Simulation summary

The (001) surface of TaAlB (Cmcm) (6.2 Å film) was studied in GGA-PBEsol, where its surface formation energy equals 2.70 J/m^2.

Within HSE, the Ga4AlN3P2 (100) surface (C2) (11.5 Å film) (remark: doubtful: it includes the strain energy of another functional's geometry) is found to have a surface formation energy of 2.08 J/m^2.

Within r²SCAN+SOC, the (11-20) surface of Ta2Nb2CN3 (P-3m1) (4.6 Å film) (remark: doubtful: it includes the strain energy of another functional's geometry) is found to have a surface formation energy of 2.64 J/m^2.

the SrLaTeSe (11-20) surface (R3m) (8.8 Å film) was studied in r²SCAN+rVV10, where its surface formation energy equals 0.91 J/m^2.

the zinc peroxide (110) surface (Pa-3) (8.6 Å film) was studied in HSE, where its surface formation energy equals 1.32 J/m^2.

Within PET-OMat-S (machine-learned potential), the Ba2Pt2Al (10-10) surface (R-3m) (7.5 Å film) is found to have a surface formation energy of 0.57 J/m^2.

The (100) surface of ZrCuGa (Pnma) (12.9 Å film) was studied in r²SCAN+SOC (remark: doubtful: it includes the strain energy of another functional's geometry), where its surface formation energy equals 2.11 J/m^2.

The (010) surface of TiSiGe (Fdd2) (4.3 Å film) was studied in LDA (remark: doubtful: it includes the strain energy of another functional's geometry), where its surface formation energy equals 1.86 J/m^2.